DFT results

titanium dioxide (space group Fd-3m, #227) / PBEsol (remark: without LO-TO splitting) / highest phonon wavenumber at q = 0 (without LO–TO splitting): 990 cm-1; vs observed: TiO2 (rutile, P42/mnm): highest zone-centre phonon 826 cm⁻¹ (B2g, highest Raman-active mode)
W2PtNi (space group Pmmm, #47), (001) plane strained biaxially by +1.5% / PBE (remark: without LO-TO splitting) / highest phonon wavenumber at q = 0 (without LO–TO splitting): 221 cm-1
MoSb (space group P-6m2) / MACE-MPA-0 (machine-learned potential) (remark: without LO-TO splitting) / highest phonon wavenumber at q = 0 (without LO–TO splitting): 214 cm-1
yttrium orthoaluminate (space group R-3c, #167), under uniaxial strain of -3.6% in the [0001] direction / PET-OMat-S (machine-learned potential) (remark: without LO-TO splitting) / highest phonon wavenumber at q = 0 (without LO–TO splitting): 762 cm-1
PbZnSe2 (space group R-3m, #166), (0001) plane strained biaxially by -1.2% / revPBE+D3(BJ) (remark: without LO-TO splitting) / highest phonon wavenumber at q = 0 (without LO–TO splitting): 171 cm-1
Mg4CuS5 (space group I4/mmm, #139) / SevenNet-0 (machine-learned potential) (remark: without LO-TO splitting) / highest phonon wavenumber at q = 0 (without LO–TO splitting): 297 cm-1
L10 PdFe / PBEsol (remark: without LO-TO splitting) / highest phonon wavenumber at q = 0 (without LO–TO splitting): 250 cm-1
ordered W0.5Mo0.5Se2 (space group P-6m2, #187), (0001) plane strained biaxially by +0.75% / GFN1-xTB (tight binding) (remark: without LO-TO splitting) / highest phonon wavenumber at q = 0 (without LO–TO splitting): 302 cm-1